First-principles data

Within RPBE, Bi at the Σ5 (210)[001] symmetric tilt grain boundary in fcc Cu (one solute atom per 0.86 nm²) (remark: the same calculation in r2SCAN missed its lab check) is found to have a lowest segregation energy, referenced to a substitutional site in bulk Cu (negative values favour segregation) of -1.12 eV.
Within r²SCAN, Pt at the coincidence interface of Cu(111) with N-terminated TiN(111) (substituting for Cu 0.8 Å from the interface plane, one solute atom per 0.66 nm², matched at 4:3 surface cells, rotated by 30°, TiN strained by -2.4% and -2.4%) (remark: not checked against measurements; an idealized interface, with no sites tried inside the TiN) is found to have an E_seg relative to a substitutional site in bulk Cu (negative if bound) of 0.97 eV.
the Cu(111)/bcc Ta(110) CSL heterointerface containing Zn (substituting on the most compressed Cu site, one solute atom per 0.78 nm², matched at 14:10 surface cells, rotated by 10.2°, Ta strained by 3.1% and -2.7%) was studied in r²SCAN (remark: not checked against measurements; an idealized interface, with no sites tried inside the Ta), where its E_seg relative to a substitutional site in bulk Cu (negative if bound) equals 0.03 eV.
silicon at the coincidence-lattice interface of copper (111) with the nitrogen-terminated (0001) face of WC-type TaN (area per solute 0.66 nm², supercell with 4:3 surface cells, rotation angle 30°, in-plane strains in TaN of -0.6% and -0.6%) was studied in RPBE (remark: not checked against measurements; an idealized interface, with no sites tried inside the TaN), where its lowest segregation energy, referenced to a substitutional site in bulk Cu (negative values favour segregation) equals -0.48 eV.
Sn at the Cu(111)/Ru(0001) coincidence interface (substituting on the most open Cu site, one solute atom per 0.72 nm², matched at 13:12 surface cells, rotated by 16.1°, Ru strained by -2.7% and -2.7%) was studied in r²SCAN (remark: not checked against measurements; an idealized interface, with no sites tried inside the Ru), where its E_seg relative to a substitutional site in bulk Cu (negative if bound) equals -0.28 eV.
Si at the coincidence interface of Cu(111) with Si-terminated 3C-SiC(111) (most open Cu site substituted (one solute per 0.72 nm²), 13:9 commensurate cells, misorientation 13.9°, SiC strains -1.4% and -1.4%) was studied in r²SCAN (remark: not checked against measurements; an idealized interface, with no sites tried inside the SiC), where its E_seg relative to a substitutional site in bulk Cu (negative if bound) equals 0.23 eV.
Within r²SCAN, Bi at the coincidence interface of Cu(111) with Al-terminated α-Al2O3(0001) (substituting on the most compressed Cu site, one solute atom per 0.72 nm², matched at 13:4 surface cells, rotated by 13.9°, Al2O3 strained by -4.2% and -4.2%) (remark: not checked against measurements; an idealized interface, with no sites tried inside the Al2O3; the cell's two interfaces act on each other across the thin layer) is found to have an E_seg relative to a substitutional site in bulk Cu (negative if bound) of 0.34 eV.
silicon at the coincidence interface joining the (111) face of copper to the tantalum-terminated (0001) face of trigonal Ta2N (solute at the most compressed of the Cu sites, 0.72 nm² of interface per solute, matching 13:9 surface unit cells, rotated 13.9°, Ta2N at -1.2% and -1.2% strain) was studied in r²SCAN (remark: not checked against measurements; an idealized interface, with no sites tried inside the Ta2N), where its E_seg relative to a substitutional site in bulk Cu (negative if bound) equals -0.45 eV.